O/γ-TiAl(110) (Al termination); rev-vdW-DF2 (remark: this method missed its lab check); formation energy (against H2O(g) and H2(g)): -2.06 eV